First-principles data

| Crystal | Space group | System | Functional | Remark | net magnetic moment μ [μ_B/atom] |
|---|---|---|---|---|---|
| tetragonal rutile VO2 | - | AFM stacking of FM (101) layers | PBE | - | 0.00 |
| MnFeSe2 | P-4m2, No. 115 | - | LDA | - | 0.68 |
| PdNi | R-3m, No. 166 | - | LDA | - | 0.47 |
| calcite-type FeCO3 | - | - | PBE | - | 0.80 |
| Fe3NiB2 | Cmcm, No. 63 | - | LDA | - | 1.04 |
| Ni2CdZnO4 | Cm, No. 8 | - | PBE | not the ground state | 0.50 |
| cubic Mo4GaSe8 | - | -0.8% equibiaxial strain in (001) | PBEsol | doubtful: the smearing may have much effect on the result | 0.06 |
| SrNiBO4 | Ccc2, No. 37 | - | r2SCAN | - | 0.00 |
| Mn3VO4F3 | R3, No. 146 | - | PBE+U | - | 0.00 |
| NaCrO2 | C2/m, No. 12 | +3% equibiaxial strain in (001) | PBEsol | - | 0.00 |
| TiVO4 | Cmmm, No. 65 | -0.5% equibiaxial strain in (010) | PBEsol+U | - | 0.17 |
| HfTa2TiO8 | Cmmm, No. 65 | - | r2SCAN | - | 0.15 |
| LaMn4P4 | I4/m, No. 87 | - | PBE | - | 0.00 |
| Mn2SeTe | P-6m2, No. 187 | - | LDA (VWN) | - | 0.00 |
| Be2MnCo | Fm-3m | - | PBE | - | 0.75 |
| In2RuFeO6 | R3 | on the lattice of Bi2RuFeO6 | PBEsol | doubtful | 0.31 |
| CoNiAl2 | R3m, No. 160 | - | PBEsol | doubtful | 0.29 |
| Sr2NiP2O8 | C2/m, No. 12 | - | PBE+U | - | 0.00 |
| TlMnGe2O6 | C2/c, No. 15 | - | r2SCAN | - | 0.40 |
| K2NiF4-type Sr2MnO4 | - | shear strain of +3.38% between the [100] and [001] directions | PBE | - | 0.00 |
| MnGa4 | Im-3m, No. 229 | +2.4% biaxial strain parallel to (001), zero out-of-plane strain | PBE | - | 0.00 |
| Fe2PtPd | Cmmm, No. 65 | at 2 GPa | LDA (VWN) | - | 1.58 |
| ScNi2O4 | P-1, No. 2 | - | PBE+U | - | 0.14 |
| Cd2MnO4 | Fmmm, No. 69 | - | PBEsol | - | 0.00 |